First-principles data

aluminum trifluoride (AlF3) (space group P4/nmm, No. 129), germanium atom occupying an aluminum lattice site (Ge_Al), Wyckoff 2c, x = 0.25, y = 0.25, z = 0.09
functional: r²SCAN with HSE06 band edges
(1+/1−) thermodynamic transition level above the valence band edge: 5.84 eV
(1+/1−) thermodynamic transition level below the conduction band edge: 4.19 eV

Sr3Cu2Fe2O5S2 (space group I4/mmm, No. 139), (001) face, terminated by a half-occupied layer of Cu over S, from the bulk band edges
functional: hybrid DFT (HSE06)
ionization potential: 5.57 eV